DFT results

Si(100)-(2×1), with one H on each dimer atom, Cl atom (bonded to Hf; one of 4 alike) of intact adsorbed HfCl4, coverage 0.85 per nm² / r2SCAN on r2SCAN+rVV10 geometries / ground-state Bader charge of Cl: -0.59 e / atoms-in-molecules (AIM) charge on Cl with the core vacancy present and its charge counted: 0.11 e / Bader electrons gained by the adsorbate upon core-hole creation (overestimates the charge transfer): 0.14 / difference between the highest and lowest initial-state Cl 2p3/2 shifts of like atoms: 0.14 eV
sapphire (Al₂O₃), Cl substitutional on O adjacent to a Si substitutional on Al, charge 0, atom: Cl with 3 Al at 2.12 to 2.21 Å and 5 O at 2.64 to 2.70 Å, part of the defect / r2SCAN meta-GGA / ground-state Bader charge of Cl: -0.87 e
bare Ru(0001), Cl atom (in Cl2Si; bonded to Si, and to Ru of the surface) of reacted SiH2Cl2 (split into Cl2Si (on Ru) and 2 × H (on Ru)), coverage 0.99 per nm² / r2SCAN on r2SCAN+rVV10 geometries (remark: other products may be lower) / ground-state Bader charge of Cl: -0.67 e / atoms-in-molecules (AIM) charge on Cl with the core vacancy present and its charge counted: -0.09 e / Bader electrons gained by the adsorbate upon core-hole creation (overestimates the charge transfer): 0.72
(101) face of alpha-cristobalite SiO₂ carrying 4.9 hydroxyls per square nanometre as single silanols, Cl atom (bonded to Ta; Cl-Ta 2.35 Å; one of 4 alike) of intact adsorbed TaCl5, coverage 0.61 × 10¹⁴ cm⁻² / r2SCAN on r2SCAN+rVV10 geometries / ground-state Bader charge of Cl: -0.57 e / atoms-in-molecules (AIM) charge on Cl with the core vacancy present and its charge counted: 0.08 e / Bader electrons gained by the adsorbate upon core-hole creation (overestimates the charge transfer): 0.09 / difference between the highest and lowest initial-state Cl 2p3/2 shifts of like atoms: 0.12 eV